First-principles data

Within GGA-PBEsol, face-centered cubic metallic silver (+3% shear strain between [110] and [001]) is found to have a D(E) averaged from about 0.2 eV below to about 0.2 eV above EF of 0.262 states/eV per atom, a mean Fermi speed of 14.12 10⁵ m/s, an orientationally averaged unscreened plasma frequency of 9.203 eV, a mean ρ0 × λ over crystal directions of 8.356 10⁻¹⁶ Ω m² and a shear stress component of 1.117 GPa. In the lab, unstrained Ag (Fm-3m) shows a plasma energy of 9.1 eV (Drude, interband term separate).

C₂TiV (space group P4̄m2, tetragonal) was studied in GGA-PBE, where its D(E) averaged from about 0.2 eV below to about 0.2 eV above EF equals 0.486 states/eV per atom and its mean Fermi speed equals 3.783 10⁵ m/s.

merenskyite (palladium ditelluride) was studied in GGA-PBEsol, where its D(E) averaged from about 0.2 eV below to about 0.2 eV above EF equals 0.479 states/eV per atom, its mean Fermi speed equals 6.689 10⁵ m/s, its VRH shear modulus G equals 30.89 GPa, its VRH Young's modulus equals 80.69 GPa, its C11 equals 128.8 GPa and its C12 equals 54.17 GPa.

TiMoC (space group R3m) (on the lattice of TiTaC) was studied in r2SCAN+SOC, where its D(E) averaged from about 0.2 eV below to about 0.2 eV above EF equals 0.672 states/eV per atom and its mean Fermi speed equals 2.479 10⁵ m/s.

Within WC, hcp elemental cadmium (at 2 GPa) is found to have a D(E) averaged from about 0.2 eV below to about 0.2 eV above EF of 0.220 states/eV per atom and a mean Fermi speed of 14.22 10⁵ m/s.

Within PW91+SOC, AgAl3 (space group I4/mmm) is found to have a D(E) averaged from about 0.2 eV below to about 0.2 eV above EF of 0.329 states/eV per atom and a mean Fermi speed of 13.38 10⁵ m/s.

B2 YMg (space group Pm-3m) was studied in r²SCAN, where its D(E) averaged from about 0.2 eV below to about 0.2 eV above EF equals 1.121 states/eV per atom, its mean Fermi speed equals 3.433 10⁵ m/s, its orientationally averaged unscreened plasma frequency equals 4.185 eV and its mean ρ0 × λ over crystal directions equals 11.66 10⁻¹⁶ Ω m².

AgW₃ (space group Pm3̄m, cubic) was studied in GGA-PBE, where its D(E) averaged from about 0.2 eV below to about 0.2 eV above EF equals 0.571 states/eV per atom and its mean Fermi speed equals 6.112 10⁵ m/s.

Within r2SCAN+rVV10, Ge₂Rh₂Y (space group I4/mmm, tetragonal) is found to have a D(E) averaged from about 0.2 eV below to about 0.2 eV above EF of 0.440 states/eV per atom.

Within GGA-PBE, SrSi (space group Cmcm) (on the lattice of CaSi) is found to have a D(E) averaged from about 0.2 eV below to about 0.2 eV above EF of 0.348 states/eV per atom and a mean Fermi speed of 3.656 10⁵ m/s.

rock-salt scandium monoantimonide (-1% biaxial strain in the (110) plane) was studied in LDA, where its D(E) averaged from about 0.2 eV below to about 0.2 eV above EF equals 0.185 states/eV per atom and its mean Fermi speed equals 6.854 10⁵ m/s.

Within GGA-PBE, CsCl-type cobalt monoaluminide is found to have a D(E) averaged from about 0.2 eV below to about 0.2 eV above EF of 0.398 states/eV per atom, a mean Fermi speed of 2.922 10⁵ m/s, an orientationally averaged unscreened plasma frequency of 4.002 eV and a mean ρ0 × λ over crystal directions of 17.21 10⁻¹⁶ Ω m².

Within LDA, HfN₄Nb₂V (space group P6̄m2, hexagonal) is found to have a D(E) averaged from about 0.2 eV below to about 0.2 eV above EF of 0.259 states/eV per atom.

BaCd₂Sb₂ (space group P3̄m1, trigonal) was studied in LDA (remark: doubtful), where its D(E) averaged from about 0.2 eV below to about 0.2 eV above EF equals 0.036 states/eV per atom.

FeB-type TiSi (space group Pnma) was studied in GGA-PBE, where its D(E) averaged from about 0.2 eV below to about 0.2 eV above EF equals 0.297 states/eV per atom.

PtRu3 (space group Pmmm) (on the lattice of PtCu3) was studied in r²SCAN, where its D(E) averaged from about 0.2 eV below to about 0.2 eV above EF equals 0.873 states/eV per atom, its mean Fermi speed equals 5.517 10⁵ m/s, its orientationally averaged unscreened plasma frequency equals 9.018 eV and its mean ρ0 × λ over crystal directions equals 4.400 10⁻¹⁶ Ω m².

AuGaO₂ (space group P6₃/mmc, hexagonal) was studied in rev-vdW-DF2, where its D(E) averaged from about 0.2 eV below to about 0.2 eV above EF equals 0.136 states/eV per atom.

Within r²SCAN, CdSi₂ (space group P3̄m1, trigonal) is found to have a D(E) averaged from about 0.2 eV below to about 0.2 eV above EF of 0.214 states/eV per atom, a mean Fermi speed of 11.65 10⁵ m/s, an orientationally averaged unscreened plasma frequency of 6.332 eV, a basal-plane Drude plasma energy ħω_p of 6.215 eV, an unscreened plasma frequency along c of 6.558 eV and a mean ρ0 × λ over crystal directions of 15.23 10⁻¹⁶ Ω m².

Within GGA-PBEsol, Pd₂Si₂Zr (space group I4/mmm, tetragonal) (on the lattice of ZrNi2Si2) is found to have a D(E) averaged from about 0.2 eV below to about 0.2 eV above EF of 0.508 states/eV per atom.

Within GGA-PBEsol, hcp Ru (space group P63/mmc) (at 4.5 GPa) is found to have a D(E) averaged from about 0.2 eV below to about 0.2 eV above EF of 0.748 states/eV per atom, a mean Fermi speed of 7.111 10⁵ m/s, a VRH shear modulus G of 223.8 GPa, a VRH Young's modulus of 558.9 GPa, a C11 of 661.5 GPa and a C12 of 224.9 GPa. Measurements on Ru (P63/mmc) at ambient pressure find a shear modulus of 168.6 GPa. Measurements on Ru (hcp, P63/mmc) at ambient pressure find a Young's modulus of 414 GPa (293 K, static), a C11 of 563 GPa (300 K) and a C12 of 187.8 GPa (single crystal, 298 K).

Within GGA-PBEsol, B2 LuZn (space group Pm-3m) is found to have a D(E) averaged from about 0.2 eV below to about 0.2 eV above EF of 0.855 states/eV per atom, a mean Fermi speed of 4.046 10⁵ m/s, a VRH shear modulus G of 41.88 GPa, a VRH Young's modulus of 106.0 GPa, a C11 of 108.7 GPa and a C12 of 58.43 GPa.

Within GGA-PBE, B19 IrW (+1.5% biaxial strain in the (001) plane) is found to have a D(E) averaged from about 0.2 eV below to about 0.2 eV above EF of 0.629 states/eV per atom, a mean Fermi speed of 5.658 10⁵ m/s, an energy difference ΔE with respect to the unstrained lattice of 14.38 meV/atom and a direction-averaged in-plane stress σip (positive for tension) of 10.05 GPa.

NbRuPtCu (space group P4mm) was studied in r²SCAN, where its D(E) averaged from about 0.2 eV below to about 0.2 eV above EF equals 0.279 states/eV per atom and its mean Fermi speed equals 3.901 10⁵ m/s.

AgLaPb₂ (space group P4/nmm, tetragonal) (on the lattice of LaAgSb2) was studied in LDA, where its D(E) averaged from about 0.2 eV below to about 0.2 eV above EF equals 0.553 states/eV per atom.

CrB-type calcium monosilicide (space group Cmcm, orthorhombic) was studied in r²SCAN, where its D(E) averaged from about 0.2 eV below to about 0.2 eV above EF equals 0.368 states/eV per atom and its mean Fermi speed equals 3.831 10⁵ m/s.

B32 CdLi was studied in GGA-PBE, where its D(E) averaged from about 0.2 eV below to about 0.2 eV above EF equals 0.338 states/eV per atom and its mean Fermi speed equals 10.13 10⁵ m/s.

L12 Ir₃Zr (space group Pm3̄m, cubic) was studied in SCAN, where its D(E) averaged from about 0.2 eV below to about 0.2 eV above EF equals 0.620 states/eV per atom and its mean Fermi speed equals 5.441 10⁵ m/s.

AlB2-type titanium diboride (-1.5% biaxial strain in the (0001) plane) was studied in RPBE, where its D(E) averaged from about 0.2 eV below to about 0.2 eV above EF equals 0.131 states/eV per atom, its orientationally averaged unscreened plasma frequency equals 3.726 eV, its basal-plane Drude plasma energy ħω_p equals 3.810 eV, its unscreened plasma frequency along c equals 3.552 eV, its mean ρ0 × λ over crystal directions equals 22.43 10⁻¹⁶ Ω m² and its resistivity–mean free path product in the basal plane equals 20.81 10⁻¹⁶ Ω m².

PtBi (space group P63/mmc) (on the lattice of PtSn) was studied in GGA-PBEsol, where its D(E) averaged from about 0.2 eV below to about 0.2 eV above EF equals 0.421 states/eV per atom.

TiTaNb2 (space group Fm-3m) was studied in r2SCAN+SOC, where its D(E) averaged from about 0.2 eV below to about 0.2 eV above EF equals 1.784 states/eV per atom and its mean Fermi speed equals 4.126 10⁵ m/s.

Within SCAN, B1 titanium(IV) carbide is found to have a D(E) averaged from about 0.2 eV below to about 0.2 eV above EF of 0.130 states/eV per atom.

B2 RuTi was studied in PBE+rVV10L, where its D(E) averaged from about 0.2 eV below to about 0.2 eV above EF equals 0.271 states/eV per atom, its mean Fermi speed equals 6.419 10⁵ m/s, its orientationally averaged unscreened plasma frequency equals 4.768 eV and its mean ρ0 × λ over crystal directions equals 15.36 10⁻¹⁶ Ω m².